Calculated properties

Q: What does G0W0@ωB97X-D3(BJ)//ωB97X-D3(BJ) give for gaseous MoCp2Me2 (name: bis(cyclopentadienyl)dimethylmolybdenum) (remark: not checked against measurements)?
A: The electron binding energy of occupied level 19, numbered downward from the highest with degenerate levels taken together is 27.0 eV.

Task: estimate the r2SCAN ΔSCF on r2SCAN+rVV10 geometries result for a C atom (bonded to H, N and C; one of 2 alike) of intact adsorbed pyridine on hydroxylated (0001) surface of hexagonal La₂O₃ with 10.0 OH groups per nm² (coverage 0.83 × 10¹⁴ cm⁻²) (remark: its lab check passed, but had no case like this; one of several forms of this termination; the surface is metastable, as it has a lower form; a little less sure, as it converged slowly).
Answer: C 1s binding energy (referenced to the vacuum level of the adsorbate-free surface, calibrated to one measured line) 290.23 eV

Q: What does r2SCAN ΔSCF on r2SCAN+rVV10 geometries give for a C atom (bonded to 3 H and C; 1.1 Å above the adsorbate-free surface's top heavy atom; one of 2 alike) of intact adsorbed SiH2(NEt2)2 on dried a-SiO₂ with strained, exposed Si atoms and 1.4 free OH groups per nm² (coverage 0.69 × 10¹⁴ cm⁻²) (remark: its lab check passed, but had no case like this; one small patch, and a learned potential made the glass; the surface is metastable, as it has a lower form; at best metastable, as a reacted form is lower)?
A: The C 1s binding energy (referenced to the vacuum level of the adsorbate-free surface, calibrated to one measured line) is 290.69 eV.

Q: What does DFT-HSE06 give for a chromium-on-zinc substitution (Cr_Zn) in zinc-blende ZnS [F-43m] (energetically preferred configuration in each charge state) (remark: not checked against measurements)?
A: The charge-state transition level (+/0) referenced to the VBM is 0.85 eV, the pressure coefficient of the energy separation from the VBM up to the (+1/0) level is 2 meV/GPa and the pressure derivative of the (+1/0) level depth below the conduction-band minimum is 61 meV/GPa.
When ZnS (phase not stated) is measured, the defect level above the valence band is 1 eV (for Cr, single donor (0/+)).

Task: estimate the r2SCAN with semicore states result for an O atom (bonded to 4 In at 2.17 to 2.37 Å) in amorphous In2O3 (defect-free, quenched sample 5) (remark: such values missed their lab check; a learned potential made the glass).
Answer: nuclear quadrupole coupling constant C_Q of ¹⁷O -2.82 MHz

Task: estimate the ωB97M-V//ωB97X-D3(BJ) result for the gas-phase silylation Pt(CH₃)₂(1,5-C8H12) + Si₂Cl₆ → Pt(SiCl₃)(CH₃)(1,5-C8H12) + SiCl₃CH₃ (cod: 1,5-cyclooctadiene) (remark: not checked against measurements; part of the path wasn't followed, so the barrier may be higher).
Answer: relative enthalpy ΔH of the singlet TS in step 2 of 2 at 298 K (separated reactants as zero) -44.2 kJ/mol

Task: estimate the optB88-vdW//rev-vdW-DF2 result for the reaction H2O2* + O* → OOH* + OH* on Mo(110) precovered with 10.7 O per nm² (1.12 nm² cell) (remark: the same calculation in rev-vdW-DF2 missed its lab check on clean surfaces' barriers; a bond is so stretched that an adsorbate may be little more than its pieces; a pose with a barely broken bond is lower; includes a transfer of charge that depends on the cell, and is probably overstated; an adsorbed state may be short-lived; the layer has a lower arrangement that the search missed; the layer rearranges into a higher form than its reference, and a lower one may exist; only an estimate, as no saddle converged).
Answer: reverse activation energy relative to the separately adsorbed products 1.18 eV

Q: What does DFT-r2SCAN give for Sc-doped antipolar orthorhombic Pbca Hf₀.₅Zr₀.₅O₂ with 12.5% Sc on the cation sites and 3.12% charge-compensating O vacancies on the O sites (on a (001) polar-phase template at 0% epitaxial strain, in its own energetically favored orientation, one Hf₁₄Zr₁₄Sc₄O₆₂ quasirandom configuration) (remark: not checked against measurements)?
A: The shortest axis of the pseudocubic unit cell is 5.054 Å, the middle pseudocubic lattice parameter is 5.092 Å and the pseudocubic long-axis length is 5.235 Å.

Q: What does HSE06 band edges on the r2SCAN+rVV10 line-up give for the Pt(111)/Pca2_1-Hf₀.₅Zr₀.₅O₂(111)/Pt(111) junction in short circuit (6 cation planes thick, ordered alloy, fcc Pt strained to fit the film, abrupt single-domain model, polarization counted from cubic fluorite, with 1/2 N added for each outermost cation at its top interface, polarized toward the top interface) (remark: this method missed its lab check; an electrode reconstructed)?
A: The electron Schottky barrier height with polarization pointing away from the interface is 2.82 eV, the electron barrier Φe at the interface with positive bound polarization charge is 2.52 eV, the hole Schottky barrier height with polarization pointing away from the interface is 2.96 eV and the hole Schottky barrier height with polarization pointing toward the interface is 3.26 eV.

Task: estimate the LAK on r2SCAN geometries result for an O atom (bonded to 3 Ga at 1.83 to 2.08 Å) in amorphous GaZnO_x (Ga/Zn = 1/1) (defect-free, melt-quenched sample 8) (remark: such values missed their lab check; a learned potential made the glass).
Answer: nuclear quadrupole coupling constant C_Q of ¹⁷O 4.07 MHz

Q: What does r2SCAN on r2SCAN+rVV10 geometries give for the 180° domain wall on the (10-10) plane in wurtzite Al₀.₅₀₀Zn₀.₂₅₀Hf₀.₂₅₀N (IDB*-type inversion domain wall (zigzag), one random occupation of a 216-site cell) (remark: not checked against measurements)?
A: The domain wall energy is 167 mJ/m² and the mean energy barrier for one-step propagation of a planar domain wall is 269 mJ/m².

Task: estimate the PW6B95-D3(BJ)//ωB97X-D3(BJ) result for the reaction of SiF₄ with SiHCl₃ to form SiCl₃SiF₃ and HF in the gas phase (remark: not checked against measurements).
Answer: reaction enthalpy ΔHr (298 K) 162.2 kJ/mol

Q: What does transition-state theory with Eckart tunneling on PBE0-D3(BJ)//ωB97X-D3(BJ) give for the abstraction reaction ZrCl₄ + GeH₃ → ZrCl₃ + GeH₃Cl in the gas phase (remark: not checked against measurements)?
A: The log10 k at 100 °C (high-pressure limit, k in cm³ molecule⁻¹ s⁻¹) is -19.1, the log10 k at 200 °C (high-pressure limit, k in cm³ molecule⁻¹ s⁻¹) is -17.8, the log10 k at 300 °C (high-pressure limit, k in cm³ molecule⁻¹ s⁻¹) is -16.9 and the log10 k at 400 °C (high-pressure limit, k in cm³ molecule⁻¹ s⁻¹) is -16.3.

Q: What does ωB97X-D3(BJ) give for the transition state of the gas-phase abstraction Ru(PhEt)(chd) + F → Ru(cyclo[C(CH2CH2)CHCHCHCHCH])(chd) + HF (doublet path; PhEt: ethylbenzene, chd: 1,3-cyclohexadiene)?
A: The breaking C–H bond length is 1.45 Å, the Mayer bond order of the breaking C–H bond is 0.49, the d(F–H) of the forming bond is 1.14 Å and the Mayer bond index for the forming F-H bond is 0.48.

Q: What does DFT-r2SCAN give for an O atom (bonded to 2 Ga and 1 Zn; 3.32 Å from the defect) at two interstitial H from a split H2 (charge 0; as one H on metal and a hydroxyl; the metals nearest to either H are Zn at 1.7 Å, Zn at 1.8 Å, Ga at 2.3 Å, Zn at 2.5 Å and In at 2.7 Å) in amorphous 1:3:6 indium-gallium-zinc oxide (remark: not checked against measurements; a learned potential made the glass; with the core hole its sign may differ)?
A: The initial-state ΔBE(O 1s) vs. the O mean in the defect-free film is 0.49 eV and the change in the atom's initial-state O 1s binding energy on introducing the defect is -0.04 eV.

Q: What does ωB97M-V/SMD//B3LYP-D4 with no outer waters give for [TiCl₂(OH)₃(H₂O)]²⁻ dissolved in water (distorted Oh, 2S+1 = 2)?
A: The minimum Ti–Cl Wiberg bond order is 0.31, the Ti–Cl Wiberg bond index (highest value) is 0.34, the smallest Ti–O(hydroxide) Wiberg bond index (WBI) is 0.64, the max. WBI(Ti–OH) is 0.79 and the titanium–water Wiberg bond order (WBO) is 0.18.

Q: What does r2SCAN on r2SCAN+rVV10 geometries give for the reaction Ge-Se + HCl → Ge-Cl + H-Se of one molecule with one Ge-Se bond in vitreous GeSe (for a single 2.41 Å bond selected for its low transition-state energy, attacked Ge coordinated by 1 Se and 3 Ge, leaving Se by 2 Ge, Ge–Se–Ge angle 113°) (remark: barely checked against measurements; a learned potential made the glass; probably about 0.2 eV too low, to judge by coupled cluster on molecules; the attacked bond doesn't fully break)?
A: The TS energy (relative to the isolated molecule and bare glass) is 0.52 eV and the energy barrier relative to the most stable pre-reaction complex at the bond is 0.82 eV.

Q: What does r2SCAN+rVV10 on r2SCAN geometries give for one impact of a neutral 25 eV H atom on clean W(110) surface (impacting along the normal, in-plane distances 0.87 Å from the uppermost W and 0.84 Å from an W 2.1 Å below the top, at 0 K, when the force on the projectile peaks) (remark: not checked against measurements; one trajectory, not a mean; leaves out the loss to the electrons, which may be larger)?
A: The PE vs. resting slab + distant projectile is 20.89 eV.

Q: What does r2SCAN with semicore states give for an O atom (bonded to 2 In and 2 Ga at 1.95 to 2.47 Å) in amorphous 3:1:1 indium-gallium-zinc oxide (defect-free, melt-quenched sample 6) (remark: such values missed their lab check; a learned potential made the glass)?
A: The nuclear quadrupole coupling constant C_Q of ¹⁷O is 1.30 MHz.

Q: What does DFT-r2SCAN give for an O atom (bonded to 1 In and 2 Ga; 3.50 Å from the defect) at interstitial H (charge +1; as a hydroxyl; nearest metals Ga at 2.4 Å, In at 2.6 Å, In at 2.7 Å, In at 2.9 Å and Ga at 3.1 Å) in amorphous InGaO_x (In/Ga = 1/2) (remark: such values missed their lab check; a learned potential made the glass)?
A: The nuclear quadrupole coupling constant C_Q of ¹⁷O is 3.92 MHz and the EFG asymmetry parameter η is 0.76.

Q: What does DFT-HSE06 give for the silicon–scandium complex (Si_Al–Sc_Al) in wurtzite AlN [P6₃mc] (charge 0, spin 1/2, about C1 symmetry, nucleus: Si with 4 N at 1.71 to 1.79 Å, part of the defect, 3.18 Å from the atom with the most spin) (remark: the isotropic part lacks core polarization)?
A: The smallest-magnitude principal value of the ²⁹Si hyperfine tensor is -33.7 MHz, the middle principal silicon-29 HFC value by magnitude is -34.2 MHz and the ²⁹Si HF tensor principal value Aii (largest in magnitude) is -39.3 MHz.

Q: What does r2SCAN+rVV10//rev-vdW-DF2 give for the reaction Al(C2H5)3* → Al(C2H5)2* + C2H5* on Al/Sc-terminated Al3Sc(111) precovered with 2.5 (MeCp) per nm² (surface cell area 2.03 nm²) (remark: the same calculation in rev-vdW-DF2 missed its lab check on clean surfaces' barriers; the layer rearranges into a higher form than its reference, and a lower one may exist; may include a further rebuilding of the surface; any barrier to entering the layer is left out)?
A: The TS energy vs. gas-phase reactant is 0.10 eV.

Q: What does DFT-r2SCAN give for a phosphorus-on-selenium substitution (P_Se) in zinc-blende ZnSe (charge -1, Td symmetry, local vibrational mode: the only one, 3-fold degenerate)?
A: The harmonic wavenumber ν̃ is 372 1/cm and the vibrational wavenumber in the harmonic approximation using a cell with 64 sites and a single k point is 377 1/cm.

Q: What does rev-vdW-DF2 give for CH₃CH(CH₃)OH* on Ir(111) at an acac precoverage of 3.1 nm⁻² (1.61 nm² cell, acac: acetylacetonate) (remark: the layer has a lower arrangement that the search missed; the search may have missed a lower arrangement of the layer)?
A: The intramolecular C–C bond length of the adsorbed species is 1.52 Å and the C–O bond length in the adsorbate is 1.47 Å.